Formula; Symmetry; Case; Method; Remark; Photon energy of the first optically allowed exciton resonance [eV]
C4H16Cl6N2Pt; Immm; -; HSE06+BSE; doubtful: the result may have an error that comes from the set-up or the analysis; 2.720
Cs₂O₄U; #139; +2.25% biaxial strain in the (001) plane; HSE06+BSE; doubtful: the k-points may have missed a band edge, or a crossing of bands; 3.109